{"formula": "Mg3CuAl3Ge2", "sg": "P-62m", "xc": "r²SCAN", "shear modulus [GPa]": 46.1, "Young's modulus [GPa]": 115, "Poisson ratio": 0.25, "density [g/cm³]": 3.88, "hydrostatic bulk modulus [GPa]": 76.9, "universal anisotropy index": 0.10}